First-principles data

We ran DFT-HSE06 on F on O's site in amorphous In-Ga-Zn oxide (In:Ga:Zn = 4:1:1) (mean over sites, Fermi level at the conduction band minimum, against ½F2 and ½O2) (remark: a learned potential made the glass; not checked against measurements; the sites that gave a value needn't be typical; some sites trap no further electrons; some of its traps are shallow in r2SCAN, and may ionise in a larger cell) and found that its formation energy (charge -1) is 1.18 eV.